monoclinic K3Ni2PaO6 (space group C2/m, no. 12)
functional: r²SCAN+U
average volume per atom: 13.8 Å³/atom

Sc3Hf3NbN8 (space group R-3m)
functional: DFT (r2SCAN)
avg. Bader vol. (Sc): 9.0 Å³
avg. Bader vol. (Hf): 10.8 Å³
avg. Bader vol. (Nb): 9.5 Å³
avg. Bader vol. (N): 13.9 Å³

Tl2U2HfSe6 (space group C2/m)
functional: r²SCAN+rVV10
avg. Bader vol. (Tl): 31.8 Å³
avg. Bader vol. (U): 22.2 Å³
avg. Bader vol. (Hf): 13.8 Å³
avg. Bader vol. (Se): 34.2 Å³

tetragonal Ag2Ga2Sn (space group P4/mbm, no. 127)
functional: DFT (r2SCAN)
imaginary dielectric function ε_2 (interband only) at 3 eV: 7.0
imaginary dielectric function ε_2 (interband only) at 5 eV: 2.7

cubic NaAg3TiS4 (space group P-43m, no. 215)
functional: DFT (r2SCAN)
hull distance: 0.0 meV/atom
atomization energy per atom: 3.74 eV/atom
density ρ: 3.97 g/cm3

K2ZnPH (space group P21/m)
functional: DFT (r2SCAN)
average volume per atom: 24.3 Å³/atom

C3H4N2OS (space group P21/c)
functional: r²SCAN+rVV10
effective electron mass at 3° to the ab-plane normal: 1.2 m0
m_e*[010]: 5.6 m0
electron effective mass at 3° from the a axis: 9.1 m0

trigonal NbVCSe2 (space group P3m1, no. 156)
functional: r²SCAN+rVV10
wavelength of the dip in R(λ): 400 nm
reflectance at the dip minimum: 42 %